Calculated properties

Na2PdS2 (Cmc21)
functional: r2SCAN+rVV10
magnetic moment: 0.00 μB per atom